When a surface Mo atom (bonded to 10 Mo, and to S of the adsorbate; 0.1 Å above the adsorbate-free surface's top heavy atom; one of 2 alike) beside intact adsorbed HexSH on adsorbate-free Mo(110) (coverage 0.89 per nm²) is calculated with r²SCAN ΔSCF on r²SCAN+rVV10 geometries (remark: its lab check passed, but had no case like this; at best metastable, as a reacted form is lower), the molybdenum 3d5/2 electron binding energy below the Fermi level after calibration against a single experimental peak is 227.72 eV, the Mo 3d5/2 CLS relative to the substrate component is -0.18 eV, the initial-state contribution to the Mo 3d5/2 core-level shift relative to the substrate peak is -0.07 eV and the core-hole screening contribution to the Mo 3d5/2 BE shift relative to the substrate signal is -0.11 eV.